First-principles data

Compound & Space group & Case & Functional & Remark & Result \\
\hline
rhodium metal (Rh) & Fm$\bar{3}$m & Bi impurity & optB86b-vdW on r²SCAN geometries & the same calculation in r2SCAN missed its lab check on differences between solutes & equilibrium activation energy of diffusion by vacancies, from its most stable site 3.35 eV \\
isolated S atom on a single WS$_2$ layer & - & - & HSE06+D3(BJ)//r²SCAN+rVV10 & not checked against measurements & adsorption energy from the free atom (negative if bound) -1.929 eV \\
process that consumes MoF$_5$(g) and 5 Al(CH$_3$)$_3$(g) and evolves 5 Al(CH$_3$)$_2$F(g) and 5/2 C$_2$H$_6$(g) per atom of solid molybdenum deposited & - & - & rev-vdW-DF2 & this method missed its lab check, putting depositions too far uphill & electronic reaction energy -8.12 eV; reaction free energy with each gas at 1 bar (200 °C) -8.40 eV; reaction free energy with each gas at 1 bar (300 °C) -8.50 eV; reaction free energy with each gas at 1 bar (400 °C) -8.60 eV \\
amorphous multicomponent oxide with In, Ga and Zn cations in a mole ratio of 1:4:1 & - & O atom (bonded to 2 Ga and 1 Zn; to 2 Ga and 2 Zn without the defect; 3.10 Å from the defect) at an O vacancy (charge 0; the missing O was bonded to 1 In, 1 Ga and 1 Zn; nearest metals In at 2.3 Å, Zn at 2.3 Å, Ga at 2.6 Å, Ga at 2.6 Å and Zn at 3.2 Å) & LAK on r²SCAN geometries & such values missed their lab check; a learned potential made the glass; it may ionize in a larger cell; includes a lasting rearrangement of the glass & quadrupole coupling C_Q of ¹⁷O 5.53 MHz \\
the reaction SiH(CH3)3* → SiH(CH3)2* + CH3* on Ru(0001) precovered with 5.9 CH3 per nm² & - & 1.02 nm² cell & harmonic transition-state theory on RPBE//rev-vdW-DF2 & any barrier to entering the layer is left out; only an estimate, as no saddle converged; may be too fast, as any rise to the separated fragments isn't counted & log10 of the reaction probability per collision from the gas (300 °C, if the layer doesn't block it) -20.8 \\
amorphous InGaZnO$_4$ with a surface OH density of 6.9 nm⁻² & - & band of the rock of SiH3 bonded to O (mixed with the skeletal bend at SiH3 bonded to O; 2 modes per cell) at the reacting site after the step O-H* + SiH3(NiPr2) → O-SiH3* + HNiPr2, simulation cell of 1.2 nm² & rev-vdW-DF2 & such values missed their lab check in r2SCAN+rVV10; one small patch, and a learned potential made the glass; the product may have lower forms & harmonic wavenumber (intensity-weighted mean) 702 cm-1 \\
threefold-coordinated Ga atom with one dangling bond and three N neighbours, near the interface between Al$_2$SiO$_5$ and GaN(0001) & - & 0.9 Å into the GaN from interface 1, the Ga face, (0001), of GaN against Al2SiO5, total charge 0, reaction: among the atoms of Ga• + H2, a step that breaks H-H and forms Ga-H & RPBE & one path at one site in one model; a more direct path may be much lower; not checked against measurements & forward barrier 0.67 eV \\
a-In-Zn-O (cation ratio In:Zn = 1:3) & - & In atom (bonded to 5 O at 2.05 to 2.32 Å), quenched structure 7, no defects & r²SCAN with semicore states & such values missed their lab check, which had only other elements; a learned potential made the glass & quadrupole coupling C_Q of ¹¹⁵In -216 MHz \\